Relaxed structures from a DFT study of Al on Cd's site at the Cd core of the 30° Shockley partial in CdTe (F-43m)

They can include metastable forms and reference structures, such as a clean host or a free molecule. Learned potentials proposed many of the starting structures, and made any amorphous part.

The defect in the perfect supercell (AlCd287Te288, charge +1), relaxed in r2SCAN:
576
Lattice="24.0947 -22.7167 0 24.0947 22.7167 0 0 0 18.5481" pbc="T T T"
Te 24.094 -19.874 -0.001
Cd 26.773 -18.927 -0.001
Te 18.741 -16.094 -0.001
Te 26.775 -16.087 -0.001
Cd 21.417 -15.142 -0.001
Cd 29.451 -15.143 -0.001
Te 13.387 -12.308 0
Te 21.42 -12.303 -0.001
Cd 16.064 -11.358 0
Cd 24.095 -11.355 -0.001
Cd 32.131 -11.36 0.002
Te 16.064 -8.519 0.001
Te 24.101 -8.515 -0.001
Cd 10.708 -7.575 0.001
Cd 18.741 -7.571 0
Cd 26.776 -7.569 0
Cd 34.834 -7.549 0.023
Te 10.707 -4.735 0
Te 18.739 -4.731 0
Te 26.768 -4.73 0.001
Te 42.836 -4.724 0.013
Cd 5.356 -3.787 0
Cd 13.385 -3.788 0
Cd 21.414 -3.782 0.001
Cd 29.439 -3.779 0.004
Cd 37.47 -3.825 0.023
Te 5.353 -0.947 -0.001
Te 13.385 -0.947 0
Te 21.414 -0.941 0.002
Te 29.445 -0.943 0.001
Te 45.509 -0.943 0.001
Cd 0.003 0.005 -0.001
Cd 8.031 -0.002 0
Cd 16.062 -0.002 0
Cd 24.092 0.001 0.002
Cd 32.118 0.006 0.004
Cd 40.161 -0.004 0.003
Te 8.03 2.84 0
Te 16.063 2.841 0
Te 24.094 2.842 0.002
Te 32.125 2.841 0.001
Cd 10.706 3.782 -0.001
Cd 18.739 3.788 0.002
Cd 26.771 3.786 0.002
Cd 34.805 3.78 0.001
Cd 42.836 3.786 0
Te 10.706 6.628 0
Te 18.74 6.633 0.004
Te 26.773 6.626 0.003
Te 34.806 6.617 0
Cd 13.383 7.552 0.001
Cd 21.424 7.564 0.001
Cd 29.451 7.572 0.002
Cd 37.482 7.571 -0.001
Te 13.378 10.408 0.013
Te 21.424 10.408 0.006
Te 29.45 10.411 0.002
Cd 24.106 11.355 0.002
Cd 32.13 11.355 0.001
Te 24.089 14.196 0.004
Te 32.124 14.194 0.001
Cd 26.772 15.144 0.002
Te 26.77 17.983 0.001
Cd 21.435 18.941 0.002
Cd 22.761 -18.922 2.319
Te 22.759 -16.085 2.318
Te 30.783 -16.095 2.319
Cd 17.403 -15.143 2.317
Cd 25.436 -15.139 2.318
Te 17.404 -12.304 2.318
Te 25.439 -12.299 2.316
Te 33.456 -12.314 2.322
Cd 12.049 -11.36 2.319
Cd 20.08 -11.354 2.317
Cd 28.114 -11.355 2.317
Te 12.046 -8.521 2.32
Te 20.083 -8.515 2.318
Te 28.133 -8.515 2.311
Te 36.141 -8.535 2.326
Cd 14.724 -7.573 2.32
Cd 22.759 -7.567 2.318
Cd 30.811 -7.573 2.305
Cd 38.786 -7.549 2.311
Te 6.691 -4.737 2.318
Te 14.723 -4.733 2.319
Te 22.754 -4.727 2.32
Te 30.79 -4.735 2.315
Te 38.836 -4.726 2.327
Cd 9.37 -3.79 2.318
Cd 17.4 -3.786 2.319
Cd 25.429 -3.782 2.321
Cd 33.457 -3.78 2.33
Cd 41.513 -3.762 2.339
Te 1.335 -0.948 2.317
Te 9.369 -0.949 2.317
Te 17.401 -0.944 2.319
Te 25.431 -0.943 2.321
Te 33.47 -0.948 2.315
Te 41.502 -0.935 2.323
Cd 4.015 -0.002 2.318
Cd 12.046 -0.003 2.318
Cd 20.076 0.005 2.321
Cd 28.107 0.003 2.323
Cd 36.153 -0.022 2.305
Cd 44.184 0.013 2.323
Te 4.012 2.838 2.318
Te 12.046 2.84 2.317
Te 20.076 2.848 2.321
Te 28.11 2.841 2.321
Te 36.15 2.818 2.311
Te 44.177 2.847 2.32
Cd 6.689 3.78 2.319
Cd 14.723 3.783 2.318
Cd 22.756 3.786 2.321
Cd 30.787 3.788 2.321
Cd 38.821 3.784 2.317
Te 14.724 6.629 2.319
Te 22.756 6.628 2.323
Te 30.789 6.626 2.321
Te 38.822 6.621 2.316
Cd 9.363 7.559 2.322
Cd 17.392 7.597 2.308
Cd 25.436 7.571 2.322
Cd 33.468 7.567 2.319
Te 25.433 10.411 2.323
Te 33.467 10.406 2.32
Te 17.381 10.453 2.292
Cd 12.031 11.336 2.339
Cd 20.076 11.36 2.312
Cd 28.114 11.356 2.321
Te 20.034 14.204 2.293
Te 28.104 14.196 2.321
Cd 22.73 15.145 2.308
Cd 30.786 15.14 2.321
Te 22.752 17.983 2.32
Cd 25.435 18.931 2.318
Te 24.095 -19.873 4.637
Cd 26.773 -18.93 4.638
Te 18.743 -16.084 4.637
Te 26.77 -16.09 4.637
Cd 21.42 -15.136 4.637
Cd 29.445 -15.148 4.638
Te 13.389 -12.307 4.636
Te 21.421 -12.298 4.636
Te 29.445 -12.307 4.637
Cd 16.066 -11.356 4.636
Cd 24.098 -11.352 4.635
Cd 32.117 -11.363 4.642
Te 16.066 -8.517 4.638
Te 24.106 -8.513 4.634
Te 32.13 -8.523 4.636
Cd 10.705 -7.577 4.639
Cd 18.744 -7.569 4.638
Cd 26.784 -7.571 4.63
Te 10.706 -4.737 4.637
Te 18.74 -4.729 4.638
Te 26.776 -4.732 4.636
Te 34.808 -4.736 4.637
Te 42.843 -4.727 4.644
Cd 5.354 -3.791 4.637
Cd 13.383 -3.789 4.637
Cd 21.415 -3.779 4.639
Cd 29.45 -3.787 4.637
Cd 37.478 -3.78 4.65
Te 5.352 -0.951 4.636
Te 13.384 -0.948 4.636
Te 21.415 -0.938 4.64
Te 29.454 -0.949 4.636
Te 37.487 -0.948 4.636
Te 45.517 -0.94 4.639
Cd 0.007 0.006 4.638
Cd 8.03 -0.007 4.637
Cd 16.06 -0.001 4.637
Cd 24.093 0.003 4.641
Cd 32.129 0 4.637
Cd 40.161 0.013 4.643
Te 8.028 2.834 4.637
Te 16.061 2.842 4.636
Te 24.094 2.844 4.641
Te 32.132 2.836 4.636
Te 40.161 2.846 4.638
Cd 10.705 3.774 4.637
Cd 18.733 3.802 4.633
Cd 26.772 3.787 4.641
Cd 34.812 3.775 4.631
Cd 42.839 3.796 4.638
Te 10.704 6.617 4.638
Te 18.728 6.648 4.628
Te 26.772 6.627 4.642
Te 34.81 6.614 4.634
Cd 13.379 7.557 4.639
Cd 21.412 7.578 4.635
Cd 29.451 7.571 4.64
Cd 37.484 7.572 4.635
Te 13.383 10.402 4.643
Te 21.404 10.422 4.633
Te 29.448 10.41 4.641
Cd 16.053 11.36 4.635
Cd 24.089 11.362 4.635
Cd 32.129 11.352 4.64
Te 16.053 14.204 4.607
Te 24.069 14.202 4.628
Te 32.121 14.192 4.64
Cd 26.756 15.142 4.634
Cd 18.734 15.154 4.635
Te 26.767 17.981 4.636
Cd 21.429 18.942 4.641
Cd 34.798 -7.571 4.65
Cd 22.759 -18.923 6.956
Te 22.756 -16.086 6.956
Te 30.783 -16.096 6.956
Cd 17.406 -15.136 6.956
Cd 25.432 -15.142 6.956
Te 17.407 -12.299 6.956
Te 25.432 -12.302 6.956
Te 33.46 -12.313 6.955
Cd 12.051 -11.362 6.956
Cd 20.084 -11.351 6.956
Cd 28.106 -11.359 6.955
Te 12.047 -8.523 6.956
Te 20.088 -8.512 6.956
Te 28.116 -8.519 6.955
Te 36.15 -8.527 6.956
Cd 14.725 -7.573 6.956
Cd 22.767 -7.568 6.955
Cd 30.788 -7.573 6.956
Cd 38.822 -7.574 6.955
Te 6.687 -4.739 6.956
Te 14.723 -4.732 6.956
Te 22.759 -4.728 6.956
Te 30.792 -4.735 6.956
Te 38.83 -4.737 6.956
Cd 9.367 -3.794 6.956
Cd 17.4 -3.783 6.956
Cd 25.436 -3.785 6.956
Cd 33.463 -3.784 6.956
Cd 41.502 -3.77 6.957
Te 9.367 -0.953 6.956
Te 1.34 -0.945 6.956
Te 17.4 -0.941 6.956
Te 25.437 -0.946 6.956
Te 33.471 -0.948 6.956
Te 41.502 -0.938 6.956
Cd 4.019 -0.001 6.955
Cd 12.044 -0.009 6.956
Cd 20.073 0.015 6.956
Cd 28.114 -0.001 6.956
Cd 36.145 0.002 6.956
Cd 44.181 0.012 6.956
Te 4.014 2.838 6.956
Te 12.044 2.833 6.956
Te 28.115 2.838 6.956
Te 36.149 2.837 6.956
Te 44.176 2.847 6.956
Te 20.07 2.859 6.956
Cd 6.692 3.78 6.956
Cd 14.72 3.777 6.956
Cd 22.751 3.794 6.956
Cd 30.793 3.784 6.956
Cd 38.822 3.795 6.956
Te 14.722 6.621 6.955
Te 22.747 6.636 6.956
Te 30.793 6.622 6.956
Te 38.824 6.63 6.956
Cd 9.363 7.561 6.955
Cd 17.394 7.577 6.955
Cd 25.429 7.576 6.956
Cd 33.474 7.562 6.956
Te 17.39 10.424 6.955
Te 25.422 10.417 6.956
Te 33.469 10.402 6.956
Cd 12.036 11.348 6.956
Cd 20.072 11.363 6.956
Cd 28.104 11.358 6.956
Te 20.064 14.204 6.955
Te 28.091 14.197 6.956
Cd 22.749 15.149 6.956
Cd 30.775 15.137 6.956
Te 22.759 17.987 6.956
Cd 25.44 18.934 6.956
Te 24.095 -19.873 9.274
Cd 26.773 -18.929 9.274
Te 18.743 -16.084 9.275
Te 26.769 -16.09 9.275
Cd 21.42 -15.137 9.275
Cd 29.445 -15.148 9.273
Te 13.389 -12.307 9.275
Te 21.421 -12.298 9.275
Te 29.446 -12.307 9.274
Cd 16.066 -11.356 9.275
Cd 24.098 -11.353 9.276
Cd 32.118 -11.364 9.269
Te 16.066 -8.517 9.274
Te 24.106 -8.513 9.277
Te 32.13 -8.523 9.276
Cd 10.705 -7.577 9.273
Cd 18.743 -7.569 9.273
Cd 26.784 -7.571 9.28
Cd 34.798 -7.571 9.261
Te 10.706 -4.737 9.274
Te 18.74 -4.729 9.273
Te 26.776 -4.732 9.276
Te 34.808 -4.735 9.275
Te 42.843 -4.727 9.268
Cd 5.354 -3.791 9.275
Cd 13.383 -3.789 9.274
Cd 21.415 -3.779 9.272
Cd 29.449 -3.786 9.274
Cd 37.478 -3.78 9.261
Te 5.352 -0.951 9.275
Te 13.384 -0.948 9.275
Te 21.415 -0.938 9.271
Te 29.454 -0.948 9.276
Te 37.487 -0.948 9.277
Te 45.517 -0.94 9.273
Cd 0.007 0.006 9.274
Cd 8.03 -0.007 9.275
Cd 16.061 -0.001 9.275
Cd 24.093 0.003 9.271
Cd 32.129 0 9.275
Cd 40.161 0.013 9.271
Te 8.028 2.834 9.275
Te 16.061 2.842 9.275
Te 24.094 2.844 9.27
Te 32.132 2.837 9.276
Te 40.161 2.846 9.275
Cd 10.705 3.774 9.274
Cd 18.733 3.802 9.278
Cd 26.772 3.787 9.271
Cd 34.812 3.775 9.281
Cd 42.839 3.796 9.274
Te 10.704 6.617 9.273
Te 18.728 6.648 9.282
Te 26.772 6.627 9.27
Te 34.81 6.614 9.278
Cd 13.379 7.557 9.272
Cd 21.412 7.578 9.276
Cd 29.451 7.571 9.271
Cd 37.484 7.572 9.277
Te 13.383 10.402 9.268
Te 21.404 10.422 9.278
Te 29.448 10.41 9.271
Cd 16.052 11.36 9.275
Cd 24.088 11.362 9.277
Cd 32.129 11.352 9.272
Te 16.054 14.204 9.303
Te 24.07 14.202 9.283
Te 32.121 14.192 9.272
Cd 26.756 15.142 9.278
Cd 18.735 15.153 9.275
Te 26.768 17.982 9.276
Cd 21.429 18.942 9.273
Cd 22.761 -18.923 11.592
Te 22.759 -16.085 11.594
Te 30.783 -16.095 11.592
Cd 17.403 -15.143 11.595
Cd 25.436 -15.139 11.594
Te 17.404 -12.304 11.594
Te 25.439 -12.3 11.595
Te 33.456 -12.313 11.589
Cd 12.049 -11.36 11.593
Cd 20.08 -11.355 11.594
Cd 28.114 -11.355 11.594
Te 12.046 -8.521 11.592
Te 20.083 -8.515 11.593
Te 28.132 -8.515 11.6
Te 36.141 -8.536 11.585
Cd 14.724 -7.574 11.592
Cd 22.759 -7.568 11.593
Cd 30.811 -7.574 11.607
Cd 38.786 -7.549 11.599
Te 6.691 -4.737 11.594
Te 14.723 -4.733 11.592
Te 22.754 -4.728 11.591
Te 30.79 -4.735 11.597
Te 38.835 -4.726 11.585
Cd 9.37 -3.79 11.593
Cd 17.4 -3.786 11.592
Cd 25.429 -3.783 11.591
Cd 33.456 -3.78 11.582
Cd 41.513 -3.763 11.573
Te 1.336 -0.947 11.595
Te 9.369 -0.949 11.594
Te 17.4 -0.944 11.592
Te 25.432 -0.944 11.59
Te 33.47 -0.948 11.597
Te 41.502 -0.935 11.59
Cd 4.015 -0.002 11.593
Cd 12.046 -0.003 11.593
Cd 20.076 0.005 11.591
Cd 28.107 0.003 11.589
Cd 36.153 -0.021 11.608
Cd 44.184 0.012 11.589
Te 4.012 2.838 11.594
Te 12.046 2.84 11.595
Te 20.076 2.847 11.59
Te 28.11 2.841 11.59
Te 36.15 2.818 11.601
Te 44.177 2.847 11.592
Cd 6.69 3.78 11.592
Cd 14.723 3.782 11.594
Cd 22.756 3.786 11.59
Cd 30.787 3.788 11.591
Cd 38.821 3.784 11.596
Te 14.724 6.629 11.592
Te 22.756 6.628 11.588
Te 30.789 6.626 11.591
Te 38.822 6.621 11.596
Cd 9.363 7.559 11.589
Cd 17.392 7.597 11.603
Cd 25.436 7.571 11.59
Cd 33.468 7.567 11.593
Te 25.433 10.412 11.588
Te 33.467 10.406 11.592
Te 17.381 10.452 11.618
Cd 12.031 11.335 11.573
Cd 20.076 11.361 11.599
Cd 28.114 11.357 11.59
Te 20.033 14.205 11.619
Te 28.104 14.196 11.591
Cd 22.729 15.144 11.603
Cd 30.786 15.14 11.591
Te 22.752 17.983 11.593
Cd 25.436 18.931 11.594
Te 24.094 -19.874 13.912
Cd 26.773 -18.927 13.912
Te 18.741 -16.094 13.913
Te 26.774 -16.087 13.913
Cd 21.417 -15.142 13.912
Cd 29.451 -15.144 13.912
Te 13.387 -12.308 13.912
Te 21.42 -12.303 13.912
Te 29.458 -12.301 13.913
Cd 16.064 -11.358 13.912
Cd 24.095 -11.355 13.912
Cd 32.13 -11.359 13.909
Te 16.064 -8.519 13.911
Te 24.101 -8.515 13.912
Te 32.174 -8.516 13.93
Cd 10.708 -7.575 13.911
Cd 18.741 -7.571 13.911
Cd 26.776 -7.569 13.911
Cd 34.836 -7.549 13.889
Te 10.707 -4.735 13.911
Te 18.739 -4.731 13.911
Te 26.769 -4.731 13.911
Te 34.794 -4.726 13.918
Te 42.836 -4.724 13.899
Cd 5.356 -3.787 13.912
Cd 13.385 -3.788 13.911
Cd 21.414 -3.782 13.91
Cd 29.439 -3.78 13.908
Cd 37.47 -3.827 13.889
Te 37.495 -0.994 13.931
Te 5.353 -0.947 13.912
Te 13.385 -0.947 13.911
Te 21.415 -0.941 13.91
Te 29.445 -0.943 13.91
Te 45.509 -0.943 13.912
Cd 0.003 0.005 13.913
Cd 8.031 -0.002 13.911
Cd 16.062 -0.002 13.911
Cd 24.092 0.002 13.909
Cd 32.118 0.006 13.908
Cd 40.16 -0.004 13.91
Te 8.03 2.84 13.912
Te 16.063 2.841 13.911
Te 24.094 2.842 13.909
Te 32.126 2.841 13.911
Te 40.159 2.828 13.914
Cd 10.706 3.783 13.912
Cd 18.739 3.787 13.909
Cd 26.771 3.787 13.91
Cd 34.805 3.78 13.912
Cd 42.836 3.785 13.912
Te 10.705 6.628 13.911
Te 18.741 6.633 13.907
Te 26.773 6.626 13.909
Te 34.806 6.617 13.912
Cd 13.383 7.552 13.91
Cd 21.424 7.564 13.91
Cd 29.451 7.572 13.91
Cd 37.481 7.571 13.912
Te 13.378 10.407 13.899
Te 21.424 10.408 13.905
Te 29.45 10.411 13.91
Cd 16.041 11.346 13.95
Cd 24.106 11.356 13.91
Cd 32.13 11.355 13.91
Te 24.089 14.196 13.908
Te 32.124 14.195 13.911
Cd 26.772 15.144 13.91
Te 26.77 17.983 13.912
Cd 21.435 18.941 13.911
Cd 18.741 15.17 13.951
Te 15.978 14.256 14.05
Cd 22.749 -18.936 16.23
Te 22.754 -16.096 16.23
Te 30.801 -16.076 16.23
Cd 17.402 -15.144 16.23
Cd 25.43 -15.145 16.23
Te 17.403 -12.306 16.23
Te 25.437 -12.304 16.23
Te 33.499 -12.27 16.229
Cd 12.049 -11.36 16.23
Cd 20.079 -11.356 16.23
Cd 28.111 -11.357 16.229
Te 12.046 -8.521 16.23
Te 20.081 -8.517 16.23
Te 28.122 -8.517 16.23
Te 36.308 -8.462 16.23
Cd 14.724 -7.573 16.23
Cd 22.757 -7.569 16.23
Cd 30.792 -7.567 16.229
Al 38.819 -7.574 16.227
Te 38.821 -4.91 16.23
Te 6.692 -4.735 16.23
Te 14.724 -4.733 16.23
Te 22.753 -4.729 16.23
Te 30.778 -4.73 16.23
Cd 9.37 -3.789 16.23
Cd 17.4 -3.786 16.229
Cd 25.428 -3.783 16.23
Cd 33.438 -3.768 16.23
Cd 41.522 -3.822 16.23
Te 41.475 -0.99 16.23
Te 1.34 -0.943 16.23
Te 9.369 -0.948 16.23
Te 17.401 -0.945 16.23
Te 25.43 -0.944 16.23
Te 33.46 -0.939 16.23
Cd 4.02 0.006 16.23
Cd 12.046 -0.003 16.23
Cd 20.076 0.004 16.23
Cd 28.105 0.004 16.23
Cd 36.139 -0.008 16.23
Cd 44.158 -0.017 16.23
Te 4.02 2.847 16.23
Te 12.046 2.84 16.23
Te 20.076 2.846 16.23
Te 28.109 2.842 16.23
Te 36.145 2.825 16.23
Te 44.165 2.822 16.23
Cd 6.698 3.795 16.23
Cd 14.723 3.779 16.23
Cd 22.757 3.783 16.23
Cd 30.785 3.789 16.23
Cd 38.819 3.783 16.23
Te 14.725 6.626 16.23
Te 22.759 6.625 16.23
Te 30.788 6.626 16.23
Te 38.821 6.62 16.23
Cd 9.381 7.593 16.23
Cd 17.404 7.555 16.229
Cd 25.439 7.57 16.23
Cd 33.468 7.568 16.23
Te 17.418 10.411 16.23
Te 25.437 10.411 16.23
Te 33.466 10.407 16.23
Cd 12.09 11.346 16.23
Cd 20.108 11.34 16.23
Cd 28.117 11.358 16.23
Te 20.086 14.185 16.23
Te 28.105 14.197 16.23
Cd 22.774 15.149 16.23
Cd 30.787 15.141 16.23
Te 22.757 17.986 16.23
Cd 25.441 18.936 16.23
Te 15.978 14.258 18.406
Te 29.459 -12.3 18.546
Te 32.173 -8.516 18.529
Te 34.795 -4.726 18.541
Te 37.495 -0.993 18.529
Te 40.159 2.829 18.546
Cd 16.04 11.349 18.509
Cd 18.742 15.17 18.51
